## HfTaTe₄ in #164, neutral tantalum vacancy, 24-atom cell, from the pure elements
PET-OMat-S (machine-learned potential) results
remark: doubtful: it includes the strain energy of another functional's geometry
formation energy E_f: 1.74 eV

## Ge₅Sn₃ in #6, gallium atom occupying a tin lattice site (site 3 of 3), 16.7% Ga
r²SCAN results
D(E) averaged from about 0.4 eV below to about 0.4 eV above EF: 0.150 states/eV per atom

## Ga₄S₃Se₂Te in #1
MACE-MPA-0 (machine-learned potential) results
incompressibility: 31 GPa

## Co₂NiS₄ in #141, gold atom occupying a nickel lattice site, 1 in 4
r²SCAN results
remark: doubtful: it includes the strain energy of another functional's geometry
substitutional energy: 1.32 eV

## (010) GeZr surface in #62, 7.9 Å film
LDA results
calculated band gap: 0.00 eV
experimental value: bulk GeZr (Pnma): band gap = 0 eV (metallic, no gap)

## (110) zinc-blende InP surface in #216, 8.3 Å film
GGA-PBE results
remark: doubtful: it includes the strain energy of another functional's geometry
surface energy: 0.57 J/m2
experimental value: surface energy = 0.86 J/m² (single crystal, (110) face, indentation bend fracture)

## AlInSb₂ in #156, neutral aluminum vacancy, 36-atom cell, from the pure elements
GGA-PBE results
remark: doubtful: it includes the strain energy of another functional's geometry
formation energy E_f: 1.65 eV

## 3C-SiC in F-43m, Ga substituting for Si, 1 in 16
GGA-PBEsol results
unit-cell parameter a: 4.376 angstrom
average bond length at the dopant site (4 nearest neighbors): 1.997 angstrom
ΔV/V (per-atom volumes): 1.155 %